Simulation summary

| Formula | Functional | Remark | Log10 of the doping limit per cm³ |
|---|---|---|---|
| WS₂–MoS₂ mixed crystal with 20% MoS₂ and Ta impurities at a density of 10^17.5 cm⁻³ (growth conditions: 1025 °C, anion share 0.7) | VASP (PBEsol) | in holes, at the solubility limit | 20.95 |
| 4H-SiC with aluminum doping of 10^20.2 cm⁻³ for a growth temperature of 2200 °C and an anion share of 1 | VASP (PBEsol) | in holes, at the solubility limit | 20.70 |
| ZnTe:As,Al ([As] = 10^18 cm⁻³, [Al] = 10^18.5 cm⁻³) grown at 1000 °C with anion share 0.66 | Our DFT code (r²SCAN) | in holes, at the solubility limit | 20.04 |
| solid solution of 25% Si in Ge grown at 425 °C and containing 10^20.37 In dopant atoms per cm³ | HSE (25% exact exchange in Si, 33% in Ge) defect energies with mass action | in holes, at the solubility limit | 17.36 |